First-principles data

Task: estimate the r2SCAN result for CaGaPt [Pnma].
Answer: ΔE_f -0.99 eV per atom

Task: estimate the PBE result for Cr3Re2 [I4/mmm].
Answer: shear modulus 119 GPa and Young's modulus E 316 GPa

Task: estimate the HSE06 result for LiOH·H2O [C2/m].
Answer: computed smallest direct gap 6.88 eV

Q: What does r2SCAN give for LiGdCuI5 [I-4]?
A: The ΔE_f is -1.14 eV per atom.

Task: estimate the r2SCANh result for ThO(TeO3) [P21/m].
Answer: computed smallest direct gap 4.25 eV, theoretical density 6.20 g/cm3 and E_hull (compound itself excluded from the hull) 119 meV/atom

Task: estimate the r2SCAN+rVV10 result for AgCsS [Cmcm].
Answer: magnetic moment per atom 0.00 μB per atom

Task: estimate the r2SCAN result for RbMoF4 [C2].
Answer: largest atomic magnetic moment 1.21 μB, magnetization 0.00 T and min(E_non-FM) − E_FM -180 meV per magnetic atom

Task: estimate the PBE result for BaMgPt [P4/nmm].
Answer: ΔE_f -0.70 eV per atom